DFT results

r²SCAN gives Zn substituting for Ga (4-fold site) in Y2PdGa2 (space group C2/m) (25% Zn) a lattice constant a of 10.67 Å, a lattice constant b of 4.293 Å, a lattice constant c of 10.51 Å, a mean distance from the doped site to its 4 nearest neighbours of 2.635 Å and a change in volume per atom of -0.298 %. rMS-RPBEl predicts that a neutral O interstitial in NbWCN (space group Cm, monoclinic) (24 atoms/cell) has a density of states within about 0.4 eV of the Fermi level of 0.202 states/eV per atom. r²SCAN predicts that Sb substituting for Se (site 1 of 3) in Cd4Se3Te (space group Pc, monoclinic) (1/12 substitution) has a lattice constant a of 8.506 Å, a lattice constant b of 7.699 Å, a lattice constant c of 8.485 Å, a mean distance from the doped site to its 4 nearest neighbours of 2.770 Å and a change in volume per atom of 1.137 %. DFT-LDA predicts that the (100) face of CaMgBi (space group I4/mmm, tetragonal) (t_film = 9.0 Å) has a density of states within about 0.2 eV of the Fermi level of 0.378 states/eV per atom. HSE gives GeSnSiC3 (space group P1, triclinic) (remark: doubtful: it includes the strain energy of another functional's geometry) an energy of mixing from GeSi2C3 and GeSn2C3 in the Cm structure of 69.79 meV/atom. r2SCAN+rVV10 gives a neutral O interstitial in K2Cd2STe2 (space group C2/m, monoclinic) (28-atom supercell, referenced to the pure elements) (remark: doubtful: it includes the strain energy of another functional's geometry) a defect formation energy of -0.85 eV. PET-OMat-S (machine-learned potential) predicts that a neutral O self-interstitial in Zr2O (space group P-31m, trigonal) (zirconium-rich, 27 atoms/cell) has a defect formation energy of 0.90 eV. HSE gives the (001) surface of TaNb5Ru6 (space group Immm) (12.6 Å film) a computed band gap of 0.00 eV. r2SCAN+SOC predicts that the (100) surface of HfTiSi (space group P4/nmm) (11.2 Å film) has a density of states within about 0.2 eV of the Fermi level of 1.010 states/eV per atom. rev-vdW-DF2 gives a 2D sheet of Sn5Ge3O8 (space group Pmm2, orthorhombic) (1L nanosheet) a computed band gap of 1.52 eV. HSEsol gives the (0001) face of D019 Co3Pt (space group P6_3/mmc, hexagonal) (t_film = 4.1 Å) (remark: doubtful: it includes the strain energy of another functional's geometry) a surface energy of 1.86 J/m². r2SCAN+rVV10 predicts that the (110) face of CoNi4 (space group I4/m, tetragonal) (t_film = 11.6 Å) has a net moment of 0.99 μB per atom. HSE predicts that Se substituting for Te (site 4 of 4) in HgZn3Te4 (space group P1) (1 in 16) has a substitution energy of -0.22 eV. HSE gives vanadium substituting for U in USiS (space group P4/nmm, tetragonal) (1/8 substitution) a net spin moment of the cell of 15.14 μB and a largest spin moment on one atom of 1.878 μB. r2SCAN+D3(BJ) predicts that Te substituting for Se (site 2 of 7) in Hf2Zr2SSe7 (space group P3m1, trigonal) (1/28 substitution) has a substitution energy of 0.83 eV. HISS gives the (100) face of Hf2NiSi2 (space group P4/mbm, tetragonal) (t_film = 6.1 Å) an electron affinity of 3.82 eV. PBEsol+SOC predicts that the (11-20) face of Ni3Cu (space group R-3m, rhombohedral) (t_film = 3.7 Å) has a surface energy of 2.48 J/m². r²SCAN gives Cl substituting for F in BaCuSeF (space group P4/nmm) (1 in 8) a lattice constant a of 4.260 Å, a lattice constant c of 9.266 Å, a mean distance from the doped site to its 4 nearest neighbours of 2.873 Å and a change in volume per atom of 2.890 %. HSE gives Si substituting for Se (site 1 of 3) in hafnium triselenide (space group P2_1/m, monoclinic) (doped with 2.78% silicon) a computed gap between filled and empty levels of 0.000 eV. DFT-LDA predicts that a neutral vacancy on the Bi sublattice (site 2 of 4) in Bi4Sb2Se3Te6 (space group P3m1, trigonal) (45-atom supercell, referenced to the pure elements) (remark: doubtful: it includes the strain energy of another functional's geometry) has a defect formation energy of 3.05 eV. HSE predicts that Hf2RuZn (space group P4/mmm, tetragonal) has a computed band gap of 0.00 eV. GGA-PBEsol gives the (110) face of Ca2YZn3 (space group P4/mmm, tetragonal) (t_film = 5.0 Å) a computed band gap of 0.00 eV. GGA-PBEsol gives a neutral Y-on-In antisite defect in YNi2In (space group P6_3/mmc, hexagonal) (32-atom supercell, referenced to the pure elements) a defect formation energy of 0.40 eV. HSE gives MgCdSc3Ag (space group I4/mmm) an elastic Debye temperature of 347.6 K.